Calculated properties

NiCl on Al/Ni-terminated NiAl(110) with 7.5 preadsorbed Al(CH<sub>3</sub>) per nm², surface cell area 0.94 nm²
functional: rev-vdW-DF2
remark: the layer rearranges into a higher form than its reference, and a lower one may exist; an adsorbed state may be short-lived
shortest Ni-Ni bond length at the adsorbate/surface interface: 2.46 Å
shortest interfacial Ni–Al bond, adsorbate Ni to surface Al: 2.49 Å
shortest interfacial Cl–Al bond, adsorbate Cl to surface Al: 2.38 Å
intra-adsorbate Ni–Cl bond length: 2.35 Å

Ni(CH2CHCH2) adsorbed on Ni(111)
functional: rev-vdW-DF2
shortest Ni-Ni bond length at the adsorbate/surface interface: 2.32 Å
largest Ni-C bond length inside the adsorbate: 2.02 Å
intra-adsorbate C–H bond length: 1.09 Å
C–C bond length in the adsorbate: 1.41 Å